the gas-phase reaction TaHCl4 → TaCl3 + HCl by ωB97M(2)//PBE0-D3(BJ) (remark: not checked against measurements; a ground state's spin is unsure) => ΔH_298K for the reaction 236.4 kJ mol⁻¹
BO adsorbed on Rh(211) by RPBE//rev-vdW-DF2 (remark: the same calculation in rev-vdW-DF2 missed its lab check) => energy of formation from BH3(g), H2O(g) and H2(g) -2.24 eV
free-standing 2H-phase MoS2 monolayer with one S atom replaced by NH3 by HSE => thermodynamically stable charge state with the Fermi level at mid-gap 0.00 e, most positive thermodynamically stable charge 1 e, most negative stable charge state -1 e
an adlayer of CH3C on Al/Rh-terminated RhAl(110), 1.01 nm² cell by r²SCAN+rVV10//rev-vdW-DF2 (remark: not checked against measurements) => average formation energy per adsorbate with respect to CH4 and H2 gases, 1.0 adsorbates/nm² 2.37 eV, average formation energy per adsorbate with respect to CH4 and H2 gases, 2.0 adsorbates/nm² 2.39 eV, average formation energy per adsorbate with respect to CH4 and H2 gases, 4.0 adsorbates/nm² 2.59 eV, average formation energy per adsorbate with respect to CH4 and H2 gases, 4.9 adsorbates/nm² 2.63 eV, average formation energy per adsorbate with respect to CH4 and H2 gases, 5.9 adsorbates/nm² 2.67 eV, average formation energy per adsorbate with respect to CH4 and H2 gases, 6.9 adsorbates/nm² 2.73 eV
Gd-substituted wurtzite GaN (8.33% cation-site substitution), (0001) film, -3% biaxial strain, one Ga44Gd4N48 SQS by DFT-LDA (remark: not checked against measurements) => lattice parameter a 3.113 Å, c-axis lattice constant 5.286 Å
the gas-phase protolysis Pt(CH3)2(cod) + CH3OH → Pt(CH3O)(CH3)(cod) + CH4, cod: 1,5-cyclooctadiene by transition-state theory with Eckart tunneling on PW6B95-D3(BJ)//ωB97X-D3(BJ) (remark: the same calculation in ωB97M-V missed its lab check on rates) => decadic logarithm of the reaction rate constant in cm³ per molecule per second at 100 °C in the high-pressure limit -32.4, decadic logarithm of the reaction rate constant in cm³ per molecule per second at 200 °C in the high-pressure limit -28.9, decadic logarithm of the reaction rate constant in cm³ per molecule per second at 300 °C in the high-pressure limit -26.5, decadic logarithm of the reaction rate constant in cm³ per molecule per second at 400 °C in the high-pressure limit -24.7
the reaction CH4* → CH3* + H* on Al/Co-terminated CoAl(110) by optB88-vdW//rev-vdW-DF2 (remark: the same calculation in rev-vdW-DF2 missed its lab check) => activation energy from the adsorbed reactant 0.71 eV, ETS relative to the gas-phase reactant 0.56 eV
wurtzite BeO, B-for-Be substitution (B_Be), using elemental reference phases for the atomic chemical potentials by HSE (remark: not checked against measurements) => E_form (EF at midgap) 2.41 eV, equilibrium charge state for a mid-gap Fermi level 1 e, defect formation energy ΔHD,q (q = +1, EF = EV) -2.38 eV, defect formation energy ΔHD,q (q = -1, EF = EV) 12.44 eV
tetragonal (P42/nmc) HfO2 co-doped with 6.25 at.% Al and 6.25 at.% Ta (cation basis), in-plane lattice fixed to the polar phase's (001) plane at 0% biaxial strain, most stable orientation of this phase, one Hf28Al2Ta2O64 special quasirandom structure by r²SCAN (remark: not checked against measurements; the tetragonal cell is distorted, and is tetragonal only on average) => orientationally averaged ε∞ 4.60
the reaction IrO(MeCp)* → Ir(MeCp)* + O* on Ir(211) by harmonic transition-state theory on r²SCAN+rVV10//rev-vdW-DF2 (remark: the same calculation in rev-vdW-DF2 missed its lab check on barriers) => log10(kf/s⁻¹) at 200 °C 8.6, log10(kf/s⁻¹) at 300 °C 9.3, log10(kf/s⁻¹) at 400 °C 9.9, log10 of the reverse rate constant in s⁻¹ at 300 °C, per site at unit coverages 0.3
Pmmn Cu3Al(100) with one adsorbed Cl atom per cell, 92 Å² surface cell, with the a axis shorter than b by r²SCAN (remark: not checked against measurements) => fraction of reflected electrons with conserved in-plane wavevector 0.77, electron band-switching probability on reflection 0.30
B–O bond scission of BO* to B* + O* over the Si termination of tetragonal WSi2(112) by optB88-vdW//rev-vdW-DF2 (remark: the same calculation in rev-vdW-DF2 missed its lab check; the surface itself rearranges; a lower path, on which other bonds change too, may exist; the barrier may be too low, as DFT didn't follow the whole path) => activation energy from the adsorbed reactant 1.59 eV
vacancy-compensated Be-doped ZrO2 (monoclinic, P21/c) with 9.38% Be on cation sites and 4.69% vacancies on O sites, 0 GPa, Zr29Be3O61 quasirandom supercell, single configuration by HSE06 on r²SCAN+rVV10 geometries (remark: not checked against measurements) => computed bandgap (counting any defect levels) 5.0 eV
amorphous InGaO_x (In/Ga = 1/1), O atom (bonded to 3 In and 1 Ga; 3.35 Å from the defect) at interstitial H (charge +1; as a hydroxyl; nearest metals Ga at 2.4 Å, In at 2.7 Å, Ga at 3.0 Å, Ga at 3.0 Å and In at 3.1 Å) by HSE06 on r²SCAN geometries (remark: such values missed their lab check; a learned potential made the glass) => C_Q(¹⁷O) -2.79 MHz
amorphous GaZnO_x (Ga/Zn = 5/1), O vacancy (charge +1; the missing O was bonded to 3 Ga; nearest metals Ga at 1.7 Å, Ga at 1.8 Å, Ga at 2.3 Å, Ga at 3.4 Å and Ga at 3.4 Å) by HSE06 on r²SCAN geometries (remark: not checked against measurements; a learned potential made the glass; this form is never the stable one in HSE06) => square root of the second central moment of the full EPR spectrum due to In, Ga and H hyperfine interactions 85.2 mT, rms EPR linewidth ΔB_rms (whole pattern, In, Ga and H hyperfine structure, top-contributing nucleus left out) 13.5 mT, spin PR (fraction of the ~170-atom supercell) 0.034
(0001) surface of LaF3, reaction La(acnac)* + 2 F* → La vacancy + LaF2(acnac)(g) (acnac = 4-iminopent-2-en-2-olate) at a top La atom (originally bonded to 9 F), 1.33 nm² surface cell by RPBE//r²SCAN+rVV10 (remark: not checked against measurements) => energy required for desorption of the etch product 2.12 eV